Calculated properties

We ran DFT (r2SCAN) on HgMgYLu (#216) and found that its K_0 is 61 GPa.
We ran r²SCAN+rVV10 on AuNaO₂ (#12) and found that its K_0 is 77 GPa.
When Hf₂BSe (#194) is calculated with DFT (PBE), the K_0 is 138 GPa.
We ran DFT (r2SCAN) on Ga₉Co₂Ba (#191) and found that its K_0 is 86 GPa.
When Li3Ni4IrGa2 (R-3m) is calculated with DFT (r2SCAN), the K_0 is 138 GPa.
When Ni₉Mg₂La (#166) is calculated with DFT (r2SCAN), the K_0 is 140 GPa.
We ran r²SCAN+rVV10 on CsInP2 (P21) and found that its K_0 is 31 GPa.
When NiRbO₂ (#12) is calculated with r²SCAN+rVV10, the K_0 is 41 GPa.